Computed values

Compound & Space group & System & Functional & Remark & Result \\
\hline
OsAl & Pm-3m & vacancy-mediated migration of iron, on Os's site, paired with a vacancy of Os, rich limits set by the pure elements or spontaneous vacancies, ignoring other compounds & RPBE on r2SCAN geometries & the same calculation in r2SCAN missed its lab check; an upper bound; diffusion in real samples may be far faster & Os-rich activation energy for diffusion via equilibrium vacancies 3.83 eV; Al-rich activation energy for diffusion via equilibrium vacancies 3.11 eV \\
gaseous Pt(CH3CH2O)(CH3)(cod) & - & cod: 1,5-cyclooctadiene & ωB97X-D3(BJ) & - & total dipole moment 4.09 D \\
the reaction Co(EtCp)2* → Co(cyclo[C(CHCH3)CHCHCHCH])(EtCp)* + H* on Si-terminated CoSi2(111) precovered with 2.0 (EtCp) per nm² & - & 1.49 nm² cell & harmonic transition-state theory on RPBE//rev-vdW-DF2 & the layer rearranges into a higher form than its reference, and a lower one may exist; the search may have missed a lower arrangement of the layer; may be too fast, as any rise to the separated fragments isn't counted & log10 of the probability of reaction per impinging gas molecule at 300 °C, provided the layer does not block it -31.3 \\
copper (Cu) & Fm-3m & random substitution of copper by niobium, 2.9 per 100 lattice sites, atoms at rest, averaged over directions & LDA + Kubo-Greenwood on PBEsol geometries & - & residual (zero-temperature) resistivity 40.0 micro-ohm cm; residual electrical resistivity normalized by defect concentration 14 μΩ cm per % of sites \\